At the r²SCAN level, interstitial H near the a-Al2O3/a-InGa3Zn2O8 interface (0.6 Å deep in the amorphous InGa3Zn2O8 measured from interface #1, number of bonds: 1 to O for charge +1 e, 1 to Zn for charge -1 e) (remark: one site in one model; one charge is only metastable; the glass itself may hold the carrier; the same calculation in HSE06 missed its lab check) shows an Et − Ev (+1/-1), a-InGa3Zn2O8 of 2.53 eV.
At the TASK level, an O vacancy with added H near the interface of amorphous HfO2 on amorphous InGa3Zn2O8 (1.4 Å into the amorphous InGa3Zn2O8 from interface 1) (remark: one site in one model; the glass itself may hold the carrier; the passivant doesn't stay bonded at the defect; includes a wider rearrangement of the stack; its depth differs with its charge; the same calculation in HSE06 missed its lab check) shows an Et − Ev (+3/+1), a-InGa3Zn2O8 of 2.50 eV.